bare molybdenum(110), reaction Mo(CO)6 → Mo(CO)5* + CO* at a full inhibitor layer of benzenethiol (bound by PhSH → C6H5* + S* + ½ H2; 2.0 per nm²), 1.54 nm² cell, gas at 10 Pa
functional: transition-state theory on optB88-vdW//r²SCAN+rVV10
remark: not checked against measurements; with estimated vibrations
log10 k<sub>fwd</sub> (k<sub>fwd</sub> in s⁻¹, adsorbed reactant) at 250 °C: 4.1

β-SiC, Al<sub>C</sub>, charge +3, 2 unpaired electrons, Al relaxed off the site, like an interstitial beside a vacancy
functional: DFT-PBEsol
remark: its small supercell probably lowers the symmetry; from a small supercell, whose images affect the defect strongly
smallest eigenvalue of the on-site force-constant matrix of Al: 10.2 eV/Å²
Al self-force constant in the principal direction of intermediate stiffness: 19.4 eV/Å²
on-site force constant of Al along the stiffest direction: 19.7 eV/Å²

hydroxylated α-cristobalite SiO<sub>2</sub>(101) (single silanols, 4.9 OH/nm²), band of the antisymmetric C-H stretch of CH2 bonded to C and N (the lower in wavenumber of 2 such; one mode per cell) at the reacting site after the step O-H* + Hf(NEtMe)4 → O-Hf(NEtMe)3* + HNEtMe, 1.6 nm² cell
functional: r²SCAN+rVV10
remark: not checked against measurements; the product may have lower forms
IR intensity per cell from the dynamic dipole normal to the surface: 7.1 km/mol

Si–Si cleavage step in silicon wet etching by aqueous HF/acetic acid (cluster model Si(SiH<sub>3</sub>)(OH)<sub>2</sub>-SiH<sub>3</sub>), 3 further explicit waters, etchant at 1 mol/L, its parts already together, associative path
functional: ωB97M-V/SMD//B3LYP-D4
remark: this method missed its lab check; the change with temperature is unreliable
ΔG‡(80 °C, largest rise from reactants or any earlier minimum): 77.6 kJ/mol
lg(k/s⁻¹) per bond from Eyring theory at 80 °C and c(preassociated etchant) = 1 mol/L: 1.4